First-principles data

With DFT (r2SCAN), we obtain for ClO3SeTb (space group Pnma, orthorhombic) (at 300 kelvin) a cubic anharmonicity of the forces at classical thermal amplitudes as a percentage of the harmonic term of 16, a four-phonon share of heat-carrying phonon scattering in per cent of 23 and a percentage contribution of tunneling to thermal conductivity of 12.
Calculations on Sb2Te3 (space group C2/m, monoclinic) with HSE06+SOC yield an intrinsic carrier conc. (T = 300 K) of 3.2e+15 cm^-3, an intrinsic carrier conc. (T = 600 K) of 5.8e+17 cm^-3 and an intrinsic carrier conc. (T = 900 K) of 5.3e+18 cm^-3.
With HSE06+SOC, we obtain for electron carriers in BiPtSc (space group F-43m, cubic) a Seebeck coefficient α for a doping density of 1e+18/cm³ at 900 K of 3 μV K⁻¹, a Seebeck coefficient α for a doping density of 1e+19/cm³ at 900 K of -25 μV K⁻¹ and a Seebeck coefficient α for a doping density of 1e+20/cm³ at 900 K of -139 μV K⁻¹.
Calculations on Cl6Pb2Pd (space group P21/c, monoclinic) with r2SCAN+SOC yield an undoped Seebeck coefficient at 900 K in the density-of-states scattering model of 583 μV K⁻¹.